DFT results

diamond (Fd-3m) with 0.781% of the C atoms replaced by Al (1.4×10²¹ cm⁻³), neutral dopants in a periodic supercell, undoped r2SCAN lattice parameters, without SOC / DFT-r2SCAN (remark: not checked against measurements; its carriers are neither clearly free nor bound; the valence band edge is ill-defined) / theoretical mean energy of the majority-spin impurity band in the gap (above the valence band edge): 0.11 eV / theoretical bottom of the majority-spin impurity band in the gap (above the valence band edge): -0.06 eV / theoretical top of the majority-spin impurity band in the gap (above the valence band edge): 0.38 eV / filling of the majority-spin impurity band in the gap: 95 % / share on Al of the majority-spin impurity band in the gap: 11 % / share on Al's neighbors of the majority-spin impurity band in the gap: 29 %
3C-SiC:V (F-43m, [V] = 1.5×10²¹ cm⁻³, 3.12% of Si sites), without spin-orbit coupling, r2SCAN cell size and shape kept as before doping, periodically spaced neutral dopants, local point group -42m / LAK on r²SCAN geometries (remark: not checked against measurements; another form is close in energy, and other methods may prefer it) / theoretical mean energy of the majority-spin impurity band in the gap (above the valence band edge): 1.27 eV / theoretical bottom of the majority-spin impurity band in the gap (above the valence band edge): 1.19 eV / theoretical top of the majority-spin impurity band in the gap (above the valence band edge): 1.34 eV / filling of the majority-spin impurity band in the gap: 100 % / share on V of the majority-spin impurity band in the gap: 82 % / share on V's neighbors of the majority-spin impurity band in the gap: 4 %
P63mc ZnO containing 2.6×10²¹ cm⁻³ of Mn_Zn substitutional defects (6.25% of Zn sites), neutral dopants in a periodic supercell, undoped r2SCAN lattice parameters, without SOC / HSE06 on r²SCAN geometries (remark: not checked against measurements; the valence band edge is ill-defined) / theoretical mean energy of the majority-spin impurity band in the gap (above the valence band edge): 0.61 eV / theoretical bottom of the majority-spin impurity band in the gap (above the valence band edge): 0.38 eV / theoretical top of the majority-spin impurity band in the gap (above the valence band edge): 0.93 eV / filling of the majority-spin impurity band in the gap: 100 % / share on Mn of the majority-spin impurity band in the gap: 58 % / share on Mn's neighbors of the majority-spin impurity band in the gap: 30 %
P6_3mc AlN with a substitutional S_N concentration of 6.7×10²⁰ cm⁻³ (1.39% of N sites), supercell with periodic neutral dopants, lattice constants from r2SCAN for the undoped host, m site, no spin-orbit / DFT-r2SCAN (remark: not checked against measurements) / theoretical mean energy of the majority-spin impurity band in the gap (above the valence band edge): 4.00 eV / theoretical bottom of the majority-spin impurity band in the gap (above the valence band edge): 3.89 eV / theoretical top of the majority-spin impurity band in the gap (above the valence band edge): 4.04 eV / filling of the majority-spin impurity band in the gap: 100 % / share on S of the majority-spin impurity band in the gap: 0.0 % / share on S's neighbors of the majority-spin impurity band in the gap: 21 %